DFT results

Task: estimate the HSE result for a Si vacancy near the interface of SiO2 on the (1-100) face of 4H-SiC (site coordinated to 4 C in the 4H-SiC layer, at a distance of 3.8 Å from interface 2) (remark: one site in one model; a metastable level; this method missed its lab check).
Answer: vertical (-1 → -2) level relative to the valence band maximum of 4H-SiC 2.83 eV, relaxation energy after the vertical transition from charge -1 to -2 0.41 eV, vertical (-2 → -1) level relative to the valence band maximum of 4H-SiC 2.01 eV, relaxation energy after the vertical transition from charge -2 to -1 0.41 eV and ΔQ between the relaxed geometries of charge states -1 and -2 1.1 amu^½ Å